Calculated properties

compound & symmetry & theory & computed widest DOS gap near the Fermi level E$_{F}$ [eV] & computed E$_{gap}$ (HOMO-LUMO) [eV] & experiment \\
\hline
Ba1 O6 Sr1 Ti2 & Pmm2, No. 25 & MS2 & 2.321 & 2.321 & Ba0.5Sr0.5TiO3 (alloy, Pm-3m): optical gap 3.96 eV (film) \\